First-principles data

compound	symmetry	method	result	measured
InAgLi2	No. 216	isotropic Eliashberg theory in r²SCAN	isotropic Eliashberg T_c 0.2 K	-
PtLaP	No. 109	r²SCAN	formation energy -1.55 eV atom⁻¹	-
RbB3O5	No. 76	r²SCAN	net spin moment 0.00 Bohr magnetons per atom	-
cubic CsClO4	-	r²SCAN	formation energy -0.71 eV atom⁻¹	CsClO4 (orthorhombic, Pnma): formation enthalpy = -103.86 kcal/mol (298 K)
MgNaSb	No. 62	r²SCAN+rVV10	hole effective mass in the heaviest direction 2.24 m_e; splitting between the top two valence bands at the VBM 0.19 eV; minimum interband spacing to the next-higher band over near-edge electron states 0.00 eV; minimum energy spacing between the highest and second-highest valence bands near the band edge 0.02 eV; average effective mass of the heavier carrier 0.59 m_e	-
NiSrO2	No. 63	r²SCAN+U	net spin moment 0.00 Bohr magnetons per atom	-
CdTl2Br8	No. 147	rev-vdW-DF2	formation energy -0.50 eV atom⁻¹	-
Ba2SrTaO5(OH)	P1	r²SCAN	ε_elec from r2SCAN 3.72	-